First-principles data

Formula; Symmetry; Case; Theory; Specific surface energy [J/m^2]
GeSi; P21; (001) surface; r2SCAN; 1.24
SrLaHf2N4; R-3m; (01-18) surface; r2SCAN; 0.96
Co2Rh(20-1) slab; C2/m, monoclinic; -; r2SCAN; 2.19
BiScS3; R3c; (0001) surface; r2SCAN; 0.55
GaTe3; P-3m1; (0001) surface; r²SCAN+D4; 0.12
Zr3O3N2(1-10) slab; P-1, triclinic; -; PBEsol; 0.99
Ta19Pt3Zn8(201) slab; Cm, monoclinic; -; r2SCAN; 2.42
HfTi3S6; R-3; (10-11) surface; r²SCAN+rVV10; 0.99